First-principles data

HfZr2TiTe8 (P2/m), 2D sheet, number of layers: 1 by r2SCAN+SOC => work function 4.9 eV
InBi3Te4(100) (I4/mmm), d_slab = 6.4 Å by r2SCAN => work function 3.8 eV
La4YCu5(110) (P4/mmm), d_slab = 10.0 Å by r2SCAN => work function 2.8 eV
Sc4NiCu3(110) (P4/mmm), d_slab = 6.7 Å by HSE06 => work function 3.4 eV